Calculated properties

amorphous InGaZnO4, In atom (bonded to 6 O; 3.94 Å from the defect) at an O vacancy holding one H (charge +1; as H on metal; the missing O was bonded to 1 In, 2 Ga and 1 Zn; nearest metals Zn at 2.0 Å, Ga at 2.2 Å, In at 2.3 Å, Zn at 3.3 Å and Ga at 3.4 Å); HSE06 on r2SCAN geometries (remark: such values missed their lab check, which had only other elements; a learned potential made the glass; includes a lasting rearrangement of the glass); quadrupole coupling C_Q of ¹¹⁵In -196 MHz